Relaxed structures from a DFT study of an O vacancy near the interface of amorphous Al2O3 on ZnO(11-20)

They can include metastable forms and reference structures, such as a clean host or a free molecule. Learned potentials proposed many of the starting structures, and made any amorphous part.

A periodic cell (Al50O138Zn64), relaxed in HSE06:
252
Lattice="11.2082 0 0 0 10.4233 0 0 0 24.4161" pbc="T T T"
Zn 7.535 2.707 0.254
O 3.948 7.173 0.502
O 9.664 1.75 0.577
Zn 3.842 5.166 0.605
O 7.551 10.049 0.592
Zn 9.547 10.213 0.582
O 1.865 4.642 0.74
O 7.558 4.603 0.73
O 3.779 2.093 0.83
Zn 1.855 2.632 0.777
O 9.471 7.297 0.818
Zn 1.996 7.928 0.769
Zn 7.626 7.932 0.805
O 2.004 9.824 0.831
Zn 3.75 0.082 0.919
Zn 9.314 5.257 0.906
O 6.716 2.085 2.217
Zn 6.728 0.132 2.314
Zn 10.343 2.534 2.256
O 4.728 4.659 2.286
Zn 6.642 5.209 2.272
Zn 4.829 7.819 2.257
O 4.868 9.81 2.341
O 10.378 9.788 2.343
O 1.04 1.988 2.388
Zn 4.874 2.688 2.39
O 10.403 4.538 2.361
O 1.123 7.194 2.428
O 6.686 7.216 2.355
Zn 10.474 7.829 2.416
Zn 1.033 10.418 2.366
Zn 1.034 5.238 2.463
O 9.48 1.976 3.936
Zn 7.613 2.628 3.877
O 7.587 4.605 3.939
O 3.915 7.219 3.912
O 7.607 9.808 3.933
O 3.906 1.981 3.954
Zn 2.025 2.584 3.989
O 2.02 4.569 4.005
Zn 3.874 5.238 3.959
Zn 9.462 5.18 3.994
O 9.492 7.167 3.994
Zn 2.046 7.847 4.024
Zn 7.622 7.819 3.973
O 2.027 9.82 4
Zn 3.909 10.415 3.974
Zn 9.48 10.419 3.971
O 6.716 1.967 5.539
O 1.1 1.963 5.616
Zn 4.846 2.595 5.576
Zn 10.433 2.576 5.557
O 4.817 4.58 5.565
O 10.432 4.558 5.594
Zn 1.091 5.188 5.634
Zn 6.693 5.198 5.57
O 1.111 7.172 5.63
O 6.708 7.183 5.606
Zn 4.84 7.803 5.564
Zn 10.442 7.79 5.6
O 4.844 9.78 5.582
O 10.428 9.776 5.595
Zn 1.095 10.406 5.622
Zn 6.715 10.408 5.597
O 3.926 1.95 7.194
O 9.531 1.938 7.199
Zn 7.654 2.549 7.172
Zn 2.052 2.566 7.237
O 2.038 4.549 7.239
O 7.637 4.537 7.171
Zn 3.905 5.176 7.208
Zn 9.511 5.151 7.234
O 9.518 7.137 7.216
O 3.922 7.161 7.198
Zn 7.656 7.783 7.22
O 2.046 9.767 7.231
O 7.644 9.763 7.234
Zn 3.93 10.39 7.214
Zn 9.515 10.382 7.238
Zn 2.049 7.784 7.252
O 6.767 1.865 8.809
Zn 4.91 2.545 8.794
Zn 10.471 2.525 8.827
O 4.856 4.536 8.819
Zn 6.719 5.185 8.781
Zn 10.469 7.749 8.818
Zn 4.865 7.779 8.815
O 4.909 9.755 8.807
O 1.143 1.939 8.878
O 10.449 4.509 8.852
Zn 1.112 5.132 8.881
O 1.127 7.122 8.879
O 6.748 7.168 8.882
O 10.428 9.731 8.876
Zn 1.093 10.38 8.85
Zn 6.823 10.293 8.964
O 7.665 4.494 10.332
O 9.574 1.8 10.444
O 3.989 1.933 10.406
Zn 7.731 2.532 10.381
Zn 3.92 5.134 10.445
O 3.958 7.119 10.433
O 9.518 7.112 10.419
Zn 7.699 7.896 10.446
O 2.056 9.712 10.408
Zn 3.911 10.371 10.393
Zn 2.12 2.539 10.501
O 2.045 4.535 10.503
Zn 9.525 5.109 10.499
Zn 2.091 7.746 10.472
Zn 9.457 10.231 10.534
Zn 6.922 10.168 11.781
O 4.994 9.741 11.928
O 6.806 1.787 12.016
Zn 10.63 2.356 12.013
Zn 6.81 5.103 12.009
Zn 4.902 2.48 12.076
O 10.514 4.338 12.068
O 4.905 4.508 12.092
Zn 10.454 7.616 12.082
Zn 4.883 7.744 12.072
Zn 1.188 10.232 12.146
O 1.305 1.779 12.152
Zn 1.148 5.084 12.236
O 6.741 7.085 12.216
O 1.21 7.16 12.235
O 10.488 9.604 12.18
O 7.999 4.097 13.116
O 9.204 6.492 13.183
O 8.033 9.284 13.152
O 2.693 9.401 13.18
O 9.299 1.524 13.416
O 3.739 1.595 13.375
Al 7.745 2.414 13.414
O 2.465 4.16 13.396
O 3.748 6.772 13.395
Al 4.183 10.314 13.499
Al 9.643 4.807 13.631
Al 4.001 5.016 13.595
Al 7.856 7.574 13.566
Al 2.293 7.76 13.572
Al 2.186 2.38 13.774
Al 9.564 9.954 13.883
O 0.206 5.544 14.33
O 0.568 2.867 14.358
O 11.075 0.256 14.595
O 5.467 9.945 14.55
Al 10.386 1.948 14.838
O 6.772 1.982 14.807
O 9.913 8.331 14.791
O 4.914 4.209 14.85
O 9.513 3.704 15.067
Al 11.131 7.071 15.124
O 1.343 8.13 15.065
Al 1.279 4.347 15.281
O 7.515 7.327 15.315
Al 6.765 0.251 15.38
O 8.534 10.369 15.506
O 2.382 0.395 15.71
O 2.743 5.549 15.693
Al 0.966 9.861 15.698
O 2.509 2.99 15.771
Al 6.147 3.21 15.939
O 6.855 4.851 16.244
Al 3.778 4.149 16.25
O 4.976 7.688 16.333
Al 8.967 7.82 16.253
Al 6.315 6.524 16.416
O 10.12 1.823 16.596
O 10.295 6.675 16.619
Al 3.15 1.508 16.848
Al 9.967 3.582 16.768
O 0.349 4.383 16.849
O 4.642 2.68 16.924
Al 3.442 6.734 16.976
O 6.34 0.073 17.077
Al 9.435 0.19 17.073
O 11.071 9.734 17.194
O 7.263 2.745 17.343
O 4.528 5.357 17.473
Al 5.02 9.125 17.601
O 1.723 6.814 17.712
O 8.694 8.791 17.672
O 3.921 0.062 17.822
Al 7.412 4.567 17.903
Al 0.176 5.914 17.961
O 7.197 6.572 17.993
O 9.181 4.428 18.131
Al 7.024 1.262 18.223
O 2.155 1.614 18.441
O 3.857 7.903 18.391
O 8.676 0.74 18.613
Al 11.09 9.042 18.848
O 2.769 4.161 18.896
Al 7.575 8.078 18.859
Al 4.496 4.486 19.035
Al 1.321 3.058 19.121
O 10.684 7.318 19.113
Al 2.341 7.659 19.129
O 6.129 9.088 19.131
Al 2.83 0.14 19.172
O 6.253 4.165 19.225
O 1.621 9.255 19.285
O 10.865 2.393 19.364
O 0.372 4.755 19.38
Al 9.963 3.955 19.722
O 6.29 1.471 19.911
Al 9.683 1.27 20.076
O 10.384 9.957 20.189
O 8.642 2.783 20.298
Al 5.724 10.25 20.426
Al 6.969 3.132 20.502
O 2.176 6.652 20.477
O 8.147 7.728 20.483
Al 9.797 6.965 20.627
O 3.918 10.308 20.633
Al 2.334 4.818 20.676
O 4.195 4.737 20.782
O 1.753 3.061 20.892
O 9.471 5.237 20.884
O 6.879 4.372 21.794
O 11.028 7.631 21.757
O 6.634 9.649 21.82
Al 10.877 9.945 21.948
O 1.387 0.163 22.019
O 10.138 1.185 21.963
Al 5.292 5.076 22.098
O 5.461 6.835 22.14
Al 1.605 7.113 22.127
Al 7.099 7.783 22.097
Al 1.65 1.964 22.204
Al 3.148 10.116 22.314
O 1.841 5.298 22.367
Al 8.653 4.945 22.475
O 2.943 8.281 22.515
O 3.309 1.573 22.704
O 8.474 6.786 22.767
O 8.801 3.321 23.108
Al 10.124 2.274 23.365
Al 4.582 7.925 23.392
O 10.163 9.232 23.424
O 0.682 2.728 23.506
O 4.635 4.165 23.493
Al 10.222 7.373 23.532
O 6.129 1.57 23.631
O 10.318 5.34 23.58
O 4.518 9.811 23.562
Al 6.362 10.159 23.593
Al 4.559 2.39 23.66
Al 0.857 5.142 23.774
O 6.393 8.251 23.786
O 0.88 7.021 23.901

A periodic cell (Al50O138Zn64), relaxed in HSE06:
252
Lattice="11.2082 0 0 0 10.4233 0 0 0 24.4161" pbc="T T T"
Zn 7.551 2.699 0.267
O 3.952 7.166 0.507
O 9.648 1.747 0.577
Zn 3.841 5.162 0.623
O 7.556 10.048 0.603
Zn 9.548 10.209 0.591
O 1.864 4.639 0.75
O 7.562 4.602 0.722
O 3.78 2.088 0.837
Zn 1.857 2.628 0.782
O 9.473 7.298 0.826
Zn 2.005 7.926 0.783
Zn 7.628 7.934 0.828
O 2.003 9.824 0.808
Zn 3.748 0.079 0.93
Zn 9.314 5.263 0.923
O 6.714 2.078 2.213
Zn 6.724 0.125 2.322
Zn 10.337 2.523 2.258
O 4.729 4.648 2.294
Zn 6.644 5.192 2.276
Zn 4.832 7.805 2.272
O 4.87 9.795 2.334
O 10.379 9.777 2.339
O 1.031 1.975 2.377
Zn 4.874 2.679 2.401
O 10.401 4.527 2.364
O 1.122 7.183 2.425
O 6.686 7.198 2.359
Zn 10.475 7.821 2.432
Zn 1.031 10.407 2.354
Zn 1.029 5.229 2.475
O 3.896 1.962 3.948
O 9.467 1.954 3.924
Zn 7.603 2.607 3.886
O 7.58 4.583 3.941
O 3.908 7.197 3.912
O 7.605 9.783 3.919
Zn 2.017 2.565 3.978
O 2.016 4.548 4.005
Zn 3.87 5.219 3.97
Zn 9.454 5.159 4.002
O 9.487 7.143 3.993
Zn 2.043 7.829 4.028
Zn 7.616 7.795 3.987
O 2.021 9.8 3.979
Zn 3.9 10.396 3.964
Zn 9.473 10.397 3.97
O 6.698 1.938 5.533
O 4.837 9.747 5.549
O 1.079 1.932 5.585
Zn 10.413 2.545 5.551
Zn 4.834 2.568 5.577
O 10.422 4.527 5.595
O 4.807 4.551 5.569
Zn 1.079 5.162 5.631
Zn 6.685 5.161 5.582
O 1.1 7.143 5.62
O 6.7 7.143 5.605
Zn 4.835 7.772 5.573
Zn 10.43 7.759 5.61
O 10.423 9.742 5.579
Zn 1.083 10.374 5.606
Zn 6.705 10.375 5.587
O 3.902 1.918 7.185
O 9.499 1.892 7.173
Zn 2.034 2.54 7.189
Zn 7.622 2.495 7.186
O 2.027 4.52 7.232
O 7.619 4.485 7.182
Zn 3.901 5.143 7.223
Zn 9.489 5.109 7.235
O 3.917 7.122 7.198
O 9.503 7.092 7.215
Zn 2.048 7.75 7.239
Zn 7.636 7.744 7.231
O 2.044 9.729 7.2
O 7.638 9.716 7.187
Zn 9.5 10.331 7.23
Zn 3.925 10.355 7.183
O 4.909 9.724 8.738
O 6.732 1.787 8.815
O 1.103 1.896 8.808
Zn 4.891 2.476 8.793
Zn 10.423 2.469 8.8
O 4.847 4.464 8.82
O 10.43 4.454 8.85
Zn 6.706 5.141 8.8
Zn 10.445 7.722 8.819
Zn 4.866 7.76 8.827
O 10.443 9.696 8.849
Zn 1.086 10.333 8.818
Zn 1.082 5.11 8.858
O 1.107 7.092 8.86
O 6.739 7.113 8.893
Zn 6.838 10.2 8.979
O 7.643 4.409 10.347
O 9.492 1.733 10.399
O 3.963 1.908 10.438
Zn 7.646 2.44 10.403
Zn 2.104 2.53 10.352
Zn 3.913 5.063 10.443
O 3.928 7.021 10.397
O 9.523 7.051 10.429
Zn 2.108 7.721 10.42
Zn 7.719 8.009 10.385
O 2.06 9.688 10.388
Zn 3.942 10.326 10.387
O 2.018 4.508 10.484
Zn 9.491 5.071 10.481
Zn 9.285 10.146 10.453
O 5.123 9.493 11.603
Zn 10.509 2.346 11.915
O 1.197 1.796 11.991
Zn 6.807 5.082 12
Zn 10.452 7.646 12.038
Zn 4.905 7.665 12.019
O 6.763 1.814 12.133
Zn 4.855 2.45 12.12
O 10.519 4.327 12.072
O 4.9 4.484 12.124
Zn 1.167 10.206 12.07
Zn 1.131 5.146 12.191
O 1.222 7.192 12.226
O 10.473 9.62 12.188
O 6.781 7.031 12.261
Zn 6.508 10.257 12.544
O 8.034 4.149 13.145
O 8.036 9.285 13.23
O 2.68 9.457 13.227
O 2.462 4.216 13.347
O 9.299 6.536 13.27
O 9.325 1.541 13.436
O 3.584 1.675 13.434
Al 2.044 2.498 13.406
O 3.767 6.782 13.407
Al 7.783 2.474 13.457
Al 2.321 7.778 13.543
Al 9.693 4.824 13.643
Al 4.009 5.027 13.626
Al 7.882 7.551 13.566
Al 9.606 9.973 13.877
Al 3.722 0.095 14.189
O 0.251 5.519 14.349
O 0.656 2.856 14.392
O 5.437 10.187 14.432
O 11.152 0.292 14.603
Al 10.435 1.973 14.843
O 9.991 8.405 14.831
O 6.836 2.032 14.861
O 4.9 4.185 14.887
O 9.558 3.694 15.064
Al 11.145 7.065 15.094
O 1.388 8.116 15.069
O 7.555 7.374 15.336
Al 6.791 0.313 15.418
Al 1.311 4.324 15.359
O 8.554 10.4 15.537
O 2.61 0.28 15.664
O 2.779 5.542 15.691
Al 1.012 9.832 15.679
Al 6.168 3.25 15.966
O 2.448 3.028 16.091
Al 3.788 4.141 16.317
O 6.862 4.893 16.266
O 4.997 7.729 16.345
Al 9.019 7.876 16.253
Al 6.358 6.579 16.426
O 10.162 1.841 16.603
O 10.32 6.705 16.611
Al 9.956 3.595 16.786
O 4.702 2.655 16.941
O 0.316 4.417 16.87
Al 3.18 1.563 16.95
Al 3.456 6.731 16.982
O 6.33 0.087 17.086
Al 9.48 0.222 17.087
O 11.149 9.771 17.194
O 7.295 2.783 17.366
O 4.531 5.363 17.511
O 1.744 6.81 17.721
O 8.76 8.82 17.698
Al 5.03 9.122 17.67
O 3.926 0.063 17.871
Al 7.42 4.609 17.932
Al 0.177 5.927 17.967
O 7.208 6.615 18.014
O 9.186 4.462 18.149
Al 7.037 1.292 18.235
O 3.878 7.891 18.416
O 2.152 1.583 18.497
O 8.689 0.763 18.613
Al 11.11 9.043 18.846
O 2.795 4.147 18.942
Al 7.62 8.113 18.877
Al 1.331 3.065 19.141
Al 4.51 4.519 19.086
O 10.7 7.321 19.117
Al 2.355 7.641 19.147
Al 2.838 0.122 19.234
O 6.162 9.113 19.153
O 6.266 4.192 19.251
O 1.638 9.234 19.307
O 10.872 2.406 19.361
O 0.39 4.764 19.391
Al 9.978 3.97 19.734
O 6.304 1.489 19.923
Al 9.699 1.281 20.086
O 10.4 9.966 20.177
O 8.657 2.796 20.304
Al 6.989 3.151 20.525
O 2.191 6.642 20.497
O 8.175 7.749 20.498
Al 5.749 10.27 20.457
Al 9.817 6.974 20.642
Al 2.345 4.81 20.712
O 3.945 10.301 20.665
O 4.207 4.746 20.826
O 1.747 3.06 20.916
O 9.489 5.249 20.898
O 6.897 4.386 21.814
O 11.048 7.658 21.759
O 6.661 9.659 21.839
Al 10.888 9.93 21.945
O 1.4 0.154 22.012
O 10.15 1.178 21.96
Al 5.312 5.083 22.134
O 5.479 6.842 22.15
Al 1.617 7.117 22.144
Al 7.116 7.791 22.115
Al 1.653 1.954 22.22
Al 3.158 10.112 22.343
O 1.844 5.3 22.389
Al 8.677 4.951 22.497
O 2.955 8.278 22.528
O 3.315 1.57 22.716
O 8.494 6.796 22.772
O 8.815 3.317 23.101
Al 10.128 2.262 23.368
Al 4.594 7.925 23.407
O 10.164 9.238 23.427
O 0.683 2.706 23.519
O 4.647 4.163 23.514
Al 10.225 7.384 23.547
O 6.136 1.57 23.633
O 10.32 5.343 23.591
O 4.531 9.809 23.574
Al 6.372 10.162 23.611
Al 4.566 2.388 23.674
Al 0.857 5.153 23.794
O 6.405 8.251 23.799
O 0.88 7.029 23.909
